First-principles data

[DD-PBE0 on HSE06 geometries] wurtzite aluminum nitride, S incorporated on the N sublattice paired with C incorporated on the N sublattice, charge +1, spin 1/2, about Cs symmetry, nucleus: Al with 2 N at 1.84 Å, 1 C at 1.94 Å and 1 S at 2.30 Å, 1.94 Å from the atom with the most spin (remark: the isotropic part lacks core polarization): isotropic component of the aluminum-27 hyperfine interaction = 39.0 MHz, b(²⁷Al) = (A_∥ − A_iso)/2 = 9.20 MHz